Task: estimate the HSE06+D3(BJ) result for monoclinic GaLa2SbTe6 (space group Cm).
Answer: hole mass (harmonic mean over directions) 0.437 m_e

Q: What does r2SCAN+D3(BJ) give for tetragonal GaInLi2Se4 (space group I-4) (uniaxial strain ∥ [001]: +3%)?
A: The lowest optical phonon at the zone centre (negative if imaginary) is 67.59 cm⁻¹, the mean electronic relative permittivity is 5.409, the long-wavelength refractive index (mean over directions) is 2.326 and the birefringence (extraordinary less ordinary index) is 0.098.